optB88-vdW//rev-vdW-DF2 gives the surface reaction HCN_ads → CN_ads + H_ads on single-crystal Ru(10-15) (remark: the same calculation in rev-vdW-DF2 missed its lab check) a barrier height from the adsorbed reactant to the transition state of 0.38 eV and a saddle-point energy with respect to the gaseous reactant of -2.12 eV.